Simulation summary

When Hf₃CN₂ (space group Immm, #71) is calculated with PET-OMat-S (machine-learned potential) (remark: without LO-TO splitting), the highest Γ-point phonon frequency is 603 1/cm.